Relaxed structures from a DFT study of interstitial Li at the P core of the 30° Shockley partial in InP (F-43m)

They can include metastable forms and reference structures, such as a clean host or a free molecule. Learned potentials proposed many of the starting structures, and made any amorphous part.

The defect in the dipole's cell (In288LiP288, charge -3), relaxed in r2SCAN:
577
Lattice="22.3452 -20.4671 0.9988 21.172 20.4671 -0.9253 0 0 16.707" pbc="T T T"
P 13.011 9.791 -0.404
In 27.561 7.232 -0.262
P 27.529 9.784 -0.262
In 15.437 10.631 -0.276
In 29.923 10.674 -0.348
P 17.906 6.388 -0.232
P 25.156 6.377 -0.202
In 20.321 7.228 -0.196
P 20.295 9.784 -0.21
In 22.709 10.636 -0.205
P 15.466 13.194 -0.25
P 22.712 13.188 -0.162
In 17.891 14.042 -0.171
In 25.125 14.054 -0.197
P 17.954 16.598 -0.075
P 25.153 16.596 -0.109
In 20.381 17.466 -0.049
P 13.422 -0.447 0.086
In 13.488 -2.995 0.222
In 27.993 -2.985 0.227
P 30.529 -7.237 0.392
In 11.155 -6.438 0.422
P 11.139 -3.918 0.411
P 32.972 -3.743 0.364
In 32.948 -6.326 0.481
P 8.745 -7.261 0.621
In 6.377 -2.936 0.755
In 35.414 -2.927 0.847
In 4.228 0.374 1.002
P 42.912 -0.444 1.123
P 6.569 -0.46 1.208
In 40.538 0.428 1.176
P 35.614 -0.394 1.279
P 4.445 2.95 1.29
In 6.93 3.683 1.463
In 35.929 3.889 1.515
P 6.952 6.295 1.496
P 35.974 6.439 1.547
In 9.366 7.185 1.632
P 33.523 3.127 1.684
In 31.152 7.295 1.694
P 31.138 9.834 1.719
In 11.795 10.668 1.664
P 9.749 -0.542 1.81
P 11.894 2.905 1.759
In 14.287 3.805 1.848
P 14.254 6.377 1.764
P 28.77 6.387 1.821
In 16.671 7.225 1.846
P 16.661 9.787 1.821
In 26.324 10.639 1.833
P 19.202 2.98 1.942
In 28.83 3.829 1.882
P 21.539 6.379 1.897
In 23.948 7.229 1.887
P 23.915 9.781 1.88
In 19.08 10.635 1.877
P 19.096 13.192 1.918
P 26.317 13.184 1.876
In 21.514 14.05 1.934
P 31.26 -0.457 1.971
P 26.433 2.968 1.951
In 21.608 3.824 1.959
P 21.562 16.604 2.031
In 23.981 17.481 1.996
P 16.98 -0.428 2.095
P 24.177 -0.446 2.097
In 12.065 0.33 2.12
In 19.362 0.426 2.087
In 26.575 0.413 2.063
P 21.929 -3.84 2.242
In 17.091 -2.981 2.242
P 19.526 -17.479 2.302
In 21.944 -16.624 2.269
P 22.012 -14.061 2.344
P 19.585 -7.237 2.332
In 21.996 -6.396 2.327
P 14.707 -3.845 2.312
P 29.23 -3.845 2.349
In 24.341 -2.999 2.259
In 33.503 0.661 2.328
In 17.206 -13.19 2.39
In 24.436 -13.221 2.365
P 24.451 -10.658 2.378
P 17.205 -10.636 2.405
In 19.614 -9.793 2.365
In 26.88 -9.83 2.439
P 26.861 -7.264 2.387
In 14.752 -6.392 2.389
In 31.649 -2.955 2.388
In 12.381 -9.812 2.511
P 12.365 -7.275 2.499
In 29.28 -6.405 2.46
In 9.922 -2.957 2.478
P 31.73 -10.694 2.568
P 34.162 -7.219 2.598
In 7.546 -6.398 2.728
In 36.597 -6.398 2.826
P 7.545 -3.877 2.811
P 36.653 -3.838 2.919
In 39.103 -3.008 3.021
P 2.947 -0.431 3.077
In 0.579 0.432 3.158
P 39.355 -0.459 3.251
In 36.97 0.374 3.355
P 8.2 2.885 3.592
P 37.098 2.958 3.568
In 34.778 7.285 3.648
In 8.36 0.272 3.723
P 10.607 6.342 3.743
In 10.617 3.755 3.793
In 32.384 3.991 3.8
P 32.351 6.518 3.787
In 13.016 7.226 3.832
P 13.017 9.802 3.771
In 29.93 10.665 3.823
P 17.905 6.385 3.945
In 27.563 7.241 3.912
P 27.53 9.79 3.913
In 15.44 10.645 3.899
P 15.461 13.209 3.927
P 15.558 2.981 3.96
P 30.04 2.967 3.957
In 17.966 3.826 4.015
In 25.222 3.823 4.032
P 25.16 6.378 3.974
In 20.32 7.227 3.98
P 20.296 9.784 3.967
In 22.709 10.637 3.971
P 22.714 13.19 4.014
In 17.888 14.048 4.009
In 25.126 14.053 3.974
In 30.121 0.388 4.098
P 22.823 2.968 4.056
P 17.944 16.605 4.115
P 25.152 16.6 4.065
In 20.371 17.473 4.13
P 27.733 -0.456 4.187
P 13.371 -0.443 4.207
P 20.575 -0.434 4.184
In 15.737 0.427 4.154
In 22.969 0.414 4.175
P 18.31 -3.834 4.336
In 20.71 -2.987 4.321
P 23.14 -17.475 4.353
In 18.321 -16.629 4.4
In 25.584 -16.635 4.362
In 20.807 -13.213 4.436
P 23.212 -7.249 4.425
In 18.372 -6.387 4.419
P 25.566 -3.856 4.367
In 13.479 -2.987 4.39
In 27.983 -2.999 4.412
P 18.394 -14.065 4.467
P 25.643 -14.067 4.454
In 28.086 -13.258 4.55
P 20.819 -10.651 4.454
P 28.102 -10.679 4.539
In 16 -9.787 4.501
In 23.236 -9.809 4.462
P 15.971 -7.239 4.472
In 25.633 -6.415 4.462
P 11.115 -3.887 4.537
P 32.985 -3.732 4.539
P 13.598 -10.641 4.587
In 30.524 -9.81 4.637
P 30.533 -7.23 4.568
In 11.148 -6.416 4.585
In 32.951 -6.317 4.657
P 8.747 -7.266 4.791
In 6.383 -2.97 4.927
In 35.452 -2.971 5.019
In 33.585 0.656 5.126
In 4.169 0.44 5.162
P 6.5 -0.45 5.307
P 42.885 -0.435 5.309
In 40.499 0.427 5.379
P 35.826 -0.471 5.485
P 4.446 2.993 5.457
In 6.925 3.77 5.612
In 35.954 3.898 5.67
P 6.944 6.354 5.659
P 35.982 6.446 5.722
In 9.373 7.196 5.806
In 11.797 10.671 5.84
P 11.903 2.941 5.928
P 33.566 3.106 5.858
P 14.257 6.388 5.941
In 31.147 7.304 5.895
P 31.136 9.84 5.903
P 9.773 -0.495 6.042
In 14.303 3.82 6.024
In 28.82 3.833 6.024
P 28.765 6.39 5.994
In 16.675 7.23 6.022
P 16.662 9.791 5.995
In 26.324 10.639 6.011
P 19.201 2.978 6.119
P 26.425 2.968 6.124
In 21.608 3.822 6.137
P 21.539 6.378 6.074
In 23.948 7.228 6.062
P 23.915 9.781 6.056
In 19.082 10.635 6.053
P 19.099 13.191 6.092
P 26.316 13.186 6.052
In 21.516 14.052 6.108
P 31.464 -0.384 6.175
P 21.565 16.606 6.202
In 23.981 17.487 6.166
P 24.154 -0.451 6.285
P 16.969 -0.429 6.254
In 12.102 0.388 6.261
In 19.356 0.424 6.256
In 26.54 0.414 6.261
In 21.936 -16.623 6.444
P 21.927 -3.842 6.423
In 17.088 -2.981 6.413
In 24.338 -3.002 6.439
P 19.516 -17.479 6.479
P 22.01 -14.061 6.521
In 24.435 -13.219 6.54
In 19.616 -9.792 6.544
P 19.585 -7.237 6.512
In 21.996 -6.398 6.507
P 14.703 -3.846 6.476
P 29.257 -3.821 6.524
In 17.213 -13.186 6.565
P 24.454 -10.654 6.555
P 17.208 -10.634 6.585
In 26.882 -9.822 6.615
P 26.871 -7.253 6.563
In 14.754 -6.394 6.561
In 29.292 -6.387 6.636
In 9.9 -2.964 6.602
In 31.678 -2.909 6.565
P 31.733 -10.687 6.746
In 12.382 -9.815 6.683
P 12.366 -7.278 6.654
P 34.161 -7.217 6.775
In 7.548 -6.409 6.896
In 36.596 -6.402 7.015
P 7.541 -3.879 6.991
P 36.642 -3.843 7.126
In 39.084 -2.992 7.208
P 2.962 -0.423 7.252
In 0.589 0.433 7.328
P 39.296 -0.439 7.463
In 7.87 0.321 7.488
In 36.911 0.457 7.603
P 8.134 2.906 7.722
P 37.098 3.013 7.757
In 34.77 7.276 7.826
In 32.367 3.905 7.949
P 10.591 6.319 7.918
P 13.012 9.793 7.949
In 10.584 3.723 7.958
P 32.359 6.456 7.954
In 13.003 7.214 8.009
In 29.923 10.668 8
P 15.558 2.981 8.137
P 30.002 2.999 8.124
P 17.904 6.386 8.122
In 27.561 7.23 8.091
P 20.294 9.784 8.144
P 27.528 9.782 8.09
In 15.438 10.632 8.077
In 22.708 10.637 8.148
P 15.467 13.195 8.104
In 25.122 14.054 8.15
In 30.174 0.451 8.205
P 22.824 2.967 8.236
In 17.967 3.827 8.191
In 25.227 3.822 8.211
P 25.155 6.376 8.152
In 20.319 7.227 8.157
P 22.71 13.191 8.191
In 17.892 14.043 8.183
P 25.142 16.603 8.24
P 13.374 -0.448 8.348
P 27.782 -0.439 8.336
In 15.744 0.427 8.32
P 17.955 16.599 8.28
In 20.382 17.468 8.307
P 20.556 -0.436 8.366
In 22.951 0.412 8.362
P 23.139 -17.473 8.526
In 25.579 -16.629 8.542
P 18.302 -3.835 8.512
P 25.577 -3.848 8.543
In 20.704 -2.989 8.498
In 18.334 -16.616 8.583
P 18.398 -14.055 8.647
P 25.642 -14.063 8.632
In 20.811 -13.208 8.615
P 20.823 -10.647 8.631
In 23.241 -9.807 8.639
P 23.218 -7.246 8.602
In 18.367 -6.389 8.597
In 25.638 -6.409 8.638
P 11.12 -3.913 8.649
In 13.482 -2.995 8.555
In 27.994 -2.985 8.582
In 28.081 -13.246 8.732
P 28.1 -10.671 8.719
In 15.993 -9.792 8.678
P 15.964 -7.24 8.65
P 30.531 -7.231 8.746
In 11.151 -6.443 8.74
P 32.973 -3.741 8.718
P 13.589 -10.642 8.768
In 30.523 -9.81 8.816
In 32.949 -6.323 8.835
P 8.743 -7.265 8.965
In 6.373 -2.975 9.106
In 35.414 -2.926 9.201
In 4.163 0.424 9.365
P 6.513 -0.451 9.479
P 42.915 -0.442 9.48
In 40.539 0.428 9.532
P 35.614 -0.393 9.633
P 4.432 2.982 9.637
In 6.904 3.766 9.784
P 6.939 6.35 9.835
In 35.93 3.89 9.87
P 35.975 6.441 9.904
P 33.524 3.129 10.039
In 9.371 7.187 9.986
In 31.153 7.297 10.047
In 11.796 10.669 10.018
P 11.886 2.939 10.097
P 14.251 6.382 10.117
P 31.137 9.838 10.071
P 9.819 -0.623 10.248
In 14.295 3.815 10.198
In 28.831 3.83 10.236
P 28.77 6.388 10.174
In 16.671 7.225 10.2
In 23.944 7.224 10.241
P 16.66 9.787 10.175
P 23.909 9.776 10.233
In 19.08 10.634 10.232
In 26.318 10.628 10.186
P 26.301 13.173 10.227
P 31.261 -0.456 10.325
P 19.195 2.976 10.296
P 26.433 2.968 10.304
In 21.603 3.819 10.313
P 21.534 6.374 10.251
P 19.096 13.192 10.273
In 21.515 14.05 10.29
P 16.94 -0.428 10.439
In 12.117 0.397 10.385
In 19.335 0.422 10.437
In 26.575 0.413 10.417
P 21.566 16.604 10.387
In 23.986 17.479 10.357
P 24.178 -0.448 10.453
In 21.943 -16.622 10.624
P 21.929 -3.841 10.597
In 17.084 -2.98 10.589
In 24.342 -3.001 10.614
P 19.527 -17.479 10.657
P 22.012 -14.061 10.699
In 17.208 -13.189 10.745
In 24.436 -13.22 10.722
P 24.452 -10.657 10.734
In 19.616 -9.793 10.72
P 26.861 -7.261 10.743
P 19.586 -7.238 10.687
In 14.748 -6.391 10.738
In 21.997 -6.398 10.683
P 14.694 -3.84 10.651
P 29.231 -3.844 10.704
In 9.881 -3.119 10.718
In 31.65 -2.954 10.743
In 33.504 0.663 10.682
P 17.206 -10.635 10.761
In 26.878 -9.826 10.797
P 12.35 -7.25 10.843
In 29.28 -6.403 10.815
P 31.732 -10.693 10.923
In 12.376 -9.795 10.862
P 34.163 -7.219 10.952
In 7.531 -6.438 11.075
In 36.597 -6.399 11.18
P 7.513 -3.912 11.163
P 36.653 -3.838 11.273
In 39.102 -3.008 11.376
P 2.952 -0.432 11.446
In 0.578 0.431 11.52
P 39.354 -0.459 11.605
In 7.916 0.32 11.629
In 36.97 0.373 11.709
P 8.143 2.901 11.883
P 37.099 2.958 11.922
In 34.775 7.295 12.001
P 10.594 6.308 12.098
P 32.35 6.522 12.141
P 13.011 9.79 12.125
In 10.593 3.709 12.153
In 32.384 3.994 12.153
In 13.003 7.211 12.189
In 29.932 10.666 12.177
P 15.545 2.978 12.316
P 30.041 2.969 12.311
P 17.9 6.38 12.3
P 25.159 6.377 12.327
In 20.316 7.224 12.334
In 27.563 7.241 12.265
P 20.294 9.781 12.321
P 27.531 9.791 12.266
In 15.434 10.638 12.253
In 22.708 10.635 12.326
P 15.458 13.203 12.28
In 25.128 14.053 12.334
P 22.821 2.967 12.409
In 17.96 3.821 12.37
In 25.221 3.821 12.385
P 22.715 13.189 12.368
In 17.886 14.045 12.364
P 25.17 16.601 12.42
Li 10.76 -1.114 12.503
P 27.735 -0.456 12.541
P 20.563 -0.436 12.53
In 15.716 0.426 12.513
In 22.96 0.413 12.525
In 30.122 0.389 12.452
P 17.944 16.602 12.469
In 20.372 17.469 12.487
P 13.318 -0.43 12.583
P 23.137 -17.476 12.708
In 25.578 -16.635 12.73
P 25.567 -3.857 12.723
P 18.301 -3.833 12.686
In 13.492 -3.002 12.743
In 20.704 -2.988 12.672
In 18.322 -16.629 12.755
P 18.396 -14.065 12.822
P 25.642 -14.069 12.812
In 20.808 -13.214 12.792
P 20.82 -10.652 12.809
In 23.238 -9.811 12.819
P 23.213 -7.251 12.78
P 15.964 -7.234 12.824
In 18.368 -6.386 12.771
In 25.634 -6.416 12.82
In 27.983 -2.999 12.767
In 28.082 -13.252 12.916
P 28.101 -10.676 12.897
P 13.592 -10.627 12.939
In 15.997 -9.784 12.853
P 30.533 -7.232 12.923
In 11.143 -6.403 12.941
P 11.09 -3.855 12.898
P 32.985 -3.733 12.893
In 30.525 -9.812 12.994
In 32.951 -6.319 13.011
P 8.745 -7.262 13.145
In 6.408 -2.966 13.308
In 35.451 -2.971 13.373
In 4.195 0.407 13.541
In 33.585 0.657 13.479
P 6.556 -0.441 13.633
P 42.882 -0.439 13.666
In 40.497 0.426 13.733
P 35.824 -0.472 13.838
P 4.44 2.97 13.815
In 6.912 3.744 13.965
In 35.953 3.9 14.022
P 6.944 6.333 14.011
P 35.981 6.448 14.072
P 33.566 3.107 14.211
In 9.372 7.181 14.163
In 31.147 7.308 14.249
In 11.794 10.665 14.195
P 11.896 2.929 14.295
P 14.252 6.384 14.297
P 28.766 6.392 14.348
P 16.66 9.788 14.349
P 31.135 9.846 14.259
In 14.296 3.818 14.385
In 28.82 3.835 14.377
P 21.538 6.376 14.427
In 16.671 7.227 14.376
In 23.947 7.226 14.416
P 23.914 9.779 14.41
In 19.08 10.632 14.407
In 26.323 10.636 14.366
P 19.098 13.188 14.446
P 26.314 13.181 14.409
P 31.464 -0.385 14.529
P 19.198 2.977 14.472
P 26.425 2.969 14.476
In 21.606 3.82 14.49
In 21.516 14.048 14.464
In 23.989 17.476 14.527
P 9.827 -0.545 14.58
P 24.152 -0.451 14.633
P 16.956 -0.428 14.606
In 19.348 0.423 14.604
In 26.539 0.414 14.612
P 21.569 16.601 14.556
P 19.518 -17.48 14.834
In 21.939 -16.625 14.804
P 14.698 -3.844 14.837
P 21.924 -3.842 14.773
In 17.085 -2.981 14.767
In 24.335 -3.002 14.791
In 12.133 0.4 14.765
P 22.012 -14.062 14.877
In 17.213 -13.185 14.918
In 24.438 -13.223 14.902
P 24.455 -10.658 14.912
P 17.206 -10.632 14.936
In 19.615 -9.791 14.896
P 26.871 -7.259 14.921
P 19.582 -7.236 14.863
In 14.75 -6.393 14.916
In 21.993 -6.397 14.859
P 29.257 -3.823 14.878
In 31.678 -2.91 14.919
In 12.377 -9.799 15.037
In 26.885 -9.829 14.978
P 12.355 -7.257 15.017
In 29.291 -6.389 14.99
P 31.732 -10.699 15.099
P 34.16 -7.222 15.128
In 9.933 -2.997 15.09
In 7.546 -6.414 15.259
In 36.594 -6.405 15.369
P 7.552 -3.892 15.362
P 36.641 -3.846 15.479
In 39.082 -2.993 15.561
P 2.961 -0.437 15.611
In 0.594 0.43 15.681
P 39.294 -0.44 15.816
In 7.863 0.308 15.9
In 36.909 0.457 15.955
P 8.147 2.894 16.069
P 37.098 3.013 16.108
In 34.77 7.276 16.176
In 10.594 3.714 16.341
In 32.366 3.906 16.302
P 10.592 6.312 16.277
P 32.358 6.456 16.307
In 13.001 7.211 16.368
P 15.562 2.983 16.494
P 30.001 2.999 16.477
In 17.968 3.83 16.547
In 30.173 0.451 16.557
P 22.825 2.968 16.588
In 25.227 3.823 16.564
P 20.559 -0.435 16.71
P 27.78 -0.439 16.687
In 15.774 0.432 16.7
In 22.953 0.413 16.71
In 20.702 -2.988 16.85
P 23.145 -17.477 16.883
In 18.333 -16.616 16.936
In 25.592 -16.646 16.912
In 18.365 -6.388 16.948
P 18.301 -3.834 16.864
P 25.576 -3.848 16.895
P 18.397 -14.055 16.999
P 25.647 -14.077 16.99
In 20.81 -13.208 16.968
P 20.822 -10.647 16.984
In 15.992 -9.791 17.03
In 23.239 -9.806 16.993
P 15.963 -7.24 17.003
P 23.216 -7.246 16.954
In 25.637 -6.408 16.991
In 28.093 -13.279 17.102
P 28.104 -10.696 17.076
P 13.588 -10.643 17.115
In 30.521 -9.816 17.168
